Calculated properties

TiO2(101) [I41/amd] deposited on SiO2(110) [I-42d]
functional: r2SCAN+rVV10 with HSE06 band edges
valence band step from SiO2 to TiO2: 0.885 eV
conduction band step from SiO2 to TiO2: -3.35 eV

Hf2BSb (P63/mmc)
functional: r²SCAN
G-modulus: 71 GPa
modulus of elasticity: 180 GPa

rock-salt cadmium(II) oxide(100) surface
functional: r2SCAN+rVV10
VBM depth below vacuum: 5.00 eV

LaYScAlO6 (P42)
functional: evGW0
calculated band gap Eg: 8.20 eV

cubic SrO(100) deposited on rhombohedral Sr3V2O8(01-12)
functional: r2SCAN+rVV10 with HSE06 band edges
valence band step from Sr3V2O8 to SrO: 1.82 eV
conduction band step from Sr3V2O8 to SrO: 1.36 eV

Ba4PdN2Br (R-3m)
functional: r2SCAN+rVV10
net magnetization: 0.00 μ_B/atom

cubic AgBr(100)/tetragonal BaTe3(001) interface
functional: r2SCAN+rVV10
work of separation (WoS): 0.333 J/m²
closest atomic contact across the interface: 2.91 Å
interfacial dipole: 0.213 eV

ScNbGaC (P-6m2)
functional: r²SCAN
remark: the crystal is unstable
energy released on reaction with solid magnesium: 0.92 eV per Mg atom